DFT results

Crystal & Space group & Theory & Calculated excess of the least direct gap over the band gap by G0W0, before the exciton [eV] \\
\hline
orthorhombic V$_2$O$_5$ & Pnma, no. 62 & G0W0 from r²SCAN & 0.15 \\
monoclinic Al$_5$In$_4$Be$_4$LiSi$_6$N$_{20}$ & Pc, no. 7 & G0W0 from r²SCAN & 0.19 \\
tetragonal VAlO$_4$ & I$\bar{4}$, no. 82 & G0W0 from r²SCAN & 0.19 \\
orthorhombic MgAlPO$_4$F$_2$ & Pna2$_1$, no. 33 & G0W0 from r²SCAN & 0.00 \\
vacancy-ordered double perovskite SnCs$_2$Br$_6$ & - & G0W0 from r²SCAN & 0.02 \\
calcite-type AlBO$_3$ & - & G0W0 from r²SCAN & 0.13 \\
orthorhombic Li$_3$PO$_4$ & Pnma, no. 62 & G0W0 from r²SCAN & 0.00 \\
orthorhombic ScLiGeS$_4$ & Cmcm, no. 63 & G0W0 from r²SCAN & 0.29 \\